First-principles data

formula & space group & system & theory & remark & interatomic distance of the Rh-Rh neighbours stretched most by the load at 0% biaxial strain [angstrom] & interatomic distance of the Rh-Rh neighbours stretched most by the load at 0.8% biaxial strain [angstrom] & interatomic distance of the Rh-Rh neighbours stretched most by the load at 2% biaxial strain [angstrom] & interatomic distance of the Rh-Rh neighbours stretched most by the load at 4% biaxial strain [angstrom] & interatomic distance of the Rh-Rh neighbours stretched most by the load at 6% biaxial strain [angstrom] & interatomic distance of the Rh-Rh neighbours stretched most by the load at 8% biaxial strain [angstrom] \\
\hline
Rh & Fm-3m & in biaxial tension in (111), equal strains in the plane, free along its normal & r²SCAN & run without spin, though a magnetic state lies lower at the highest stress & 2.687 & 2.709 & 2.741 & 2.795 & 2.848 & 2.902 \\